r2SCAN on HSE06 geometries gives the F-In pair (F_O–In_Hf) in monoclinic HfO2 (charge +1, spin 1/2, on the O site with 3 Hf at a mean 2.08 Å, about C1 symmetry, nucleus: O with 2 Hf at 2.04 to 2.10 Å and 1 In at 2.09 Å, 2.81 Å from the atom with the most spin) (remark: in a test radical the isotropic part was over 25% off the all-electron value) a ¹⁷O A_iso of -7.54 MHz and an anisotropic part b of the ¹⁷O hyperfine interaction (A∥ = a_iso + 2b) of -8.17 MHz.